First-principles data

compound  space group  system  functional  result
EuSiN2  P3m1, No. 156  -  DFT (PBE)  density 6.149 g/cm³; mean distance to the nearest neighbour 1.893 Å; lattice constant a 3.244 Å; lattice constant c 6.166 Å; mean distance from the Si site to its 4 nearest neighbours 1.888 Å
intermetallic MgAl2  Fd-3m, No. 227  +0.75% biaxial strain in the (001) plane  DFT (PBEsol)  density 2.325 g/cm³; mean distance to the nearest neighbour 2.847 Å; shortest distance from Mg to its first shell of neighbours 3.147 Å; longest distance from Mg to its first shell of neighbours 3.312 Å; strain normal to the (001) plane -0.778 %
BaCaZr2O6  P4/mmm  -  DFT (PBEsol)  density 5.311 g/cm³; mean distance to the nearest neighbour 2.242 Å; lattice constant a 5.866 Å; lattice constant c 4.142 Å; mean distance from the Ca site to its 12 nearest neighbours 2.915 Å
intermetallic MgYAuPb  F-43m, No. 216  -  DFT (PBE)  density 9.059 g/cm³; mean distance to the nearest neighbour 3.135 Å; lattice constant a 7.239 Å; mean distance from the Pb site to its 8 nearest neighbours 3.135 Å
PbSrPI  Pmm2, No. 25  -  DFT (PBE)  density 4.138 g/cm³; mean distance to the nearest neighbour 2.908 Å; lattice constant a 4.336 Å; lattice constant b 4.973 Å; lattice constant c 8.426 Å; mean distance from the Sr site to its 4 nearest neighbours 3.077 Å
intermetallic AgCuCo  I4mm, No. 107  at 3 GPa  DFT (PBEsol)  density 10.02 g/cm³; mean distance to the nearest neighbour 2.519 Å; mean distance from the Co site to its 14 nearest neighbours 2.746 Å
Sc2Ge2Te5  P3m1, No. 156  P3m1 order with 14% unlike pairs  rev-vdW-DF2  density 5.715 g/cm³; mean distance to the nearest neighbour 2.850 Å; lattice constant a 4.082 Å; lattice constant c 35.16 Å
GaInSc2B2N6  C2, No. 5  -  DFT (PBEsol)  density 4.697 g/cm³; mean distance to the nearest neighbour 1.701 Å; lattice constant a 10.49 Å; lattice constant b 9.711 Å; lattice constant c 5.340 Å; β of the conventional cell 99.04 °
Cd8S7Se  P3m1  -  DFT (PBEsol)  density 4.949 g/cm³; mean distance to the nearest neighbour 2.533 Å; lattice constant a 4.149 Å; lattice constant c 27.07 Å; mean distance from the Cd site to its 4 nearest neighbours 2.540 Å
intermetallic NiCu  Cmmm, No. 65  -  DFT (PBEsol)  density 9.353 g/cm³; mean distance to the nearest neighbour 2.420 Å; lattice constant a 2.582 Å; lattice constant b 4.093 Å; lattice constant c 4.106 Å; mean distance from the Ni site to its 14 nearest neighbours 2.582 Å
PbHfMoO6  F-43m  -  DFT (PBE)  density 7.474 g/cm³; mean distance to the nearest neighbour 2.043 Å; lattice constant a 8.007 Å; mean distance from the Pb site to its 12 nearest neighbours 2.832 Å
ordered CdSe0.5S0.5  P4/mmm, No. 123  -  rev-vdW-DF2  density 6.392 g/cm³; mean distance to the nearest neighbour 2.793 Å; lattice constant a 3.950 Å; lattice constant c 5.591 Å; mean distance from the Cd site to its 3 nearest neighbours 2.793 Å